Calculations on the (0 1 0) surface of orthorhombic InAgSe2 (17.1 Å film) with TASK yield an electron affinity (EA) of 4.14 eV. With optB86b-vdW, we obtain for the (1 0 0) surface of Al2GaAs3 (Pmn2_1) (8.0 Å film) an electron affinity (EA) of 4.25 eV.